{"compound": "SnRb2O3", "space_group": "Cmcm, No. 63", "method": "HSE06 hybrid DFT", "calculated bandgap [eV]": 3.93}
{"compound": "TiCr3Mg2S8", "space_group": "R-3m, No. 166", "method": "HSE06 hybrid DFT", "calculated bandgap [eV]": 1.59}
{"compound": "Cu4Ag3F12", "space_group": "I4/mmm, No. 139", "method": "HSE06 hybrid DFT", "calculated bandgap [eV]": 0.00}
{"compound": "AmSr2K3O6", "space_group": "C2/m, No. 12", "method": "HSE06 hybrid DFT", "calculated bandgap [eV]": 2.85}
{"compound": "LaAgP4O12", "space_group": "P21/c", "method": "HSE06 hybrid DFT", "calculated bandgap [eV]": 5.77}
{"compound": "Fe2MnF8", "space_group": "I-42m, No. 121", "method": "HSE06 hybrid DFT", "calculated bandgap [eV]": 3.48}
{"compound": "W2TiCsO8", "space_group": "C2/m, No. 12", "method": "r2SCAN+U", "calculated bandgap [eV]": 1.30}
{"compound": "Cd3MnBr8", "space_group": "R-3m", "method": "HSE06 hybrid DFT", "calculated bandgap [eV]": 3.69}